According to r²SCAN, Ga3Zr6Si (Amm2) has an elastic shear modulus of 80 GPa and an E-modulus of 196 GPa.
At the r²SCAN level, Ga2CuRh (Fm-3m) shows a mass density of 9.45 g/cm^3, an energy above the convex hull of competing phases of 130 meV atom⁻¹, an atomization energy per atom of 4.07 eV per atom and a density of states at the Fermi energy of 0.37 per eV per atom.
At the r²SCAN level, PtNi7Si8 (P-1) shows an elastic shear modulus of 91 GPa and an E-modulus of 233 GPa.
At the PBEsol level, Sc3SbTe (Pnma) shows a formation enthalpy of -1.0 eV per atom.
According to r²SCAN, Co3NiTe8 (P2/m) has a K_0 of 70 GPa.
At the r²SCAN+U level, a neutral Fe vacancy in MgFe2O3 (C2/c) shows a change in total supercell magnetisation on introducing a vacancy of 4 μ_B.
At the B3LYP level, Al16Cu16SiTe16S15 (P1) (NSP calculation) shows a formation enthalpy of -0.8 eV per atom.
According to RPA, on RPBE's structures, the (0001) surface plane of Al7Ta4Zr2 (R-3m) (sites: 1) has a RPA adsorption energy of H of -0.39 eV.
At the r²SCAN level, the (110) surface plane of Ni2CoSi3 (Cmmm) shows a surface energy per unit area of 1.9 J m-2.
According to vdW-DF-cx, the (0001) surface of Hf2Bi2N (R-3m) has a work function φ of 4.0 eV.
According to HSE06, CaPbI4 (C2/m) has a calculated smallest direct gap of 3.54 eV.
At the rev-vdW-DF2 level, silver(I) bromide (P6_3/mmc) shows a mass density of 5.46 g/cm^3. In experiments on AgBr (cubic, Fm-3m), the density is 6.44 g/cm³.